DFT results

At the DFT (PBEsol) level, Al diffusion along the Σ7 (21-30)[0001] symmetric tilt grain boundary in hcp Ru (remark: the same calculation in r2SCAN missed its lab check) shows an E_seg relative to the most stable bulk Ru site (negative = bound) of -0.85 eV.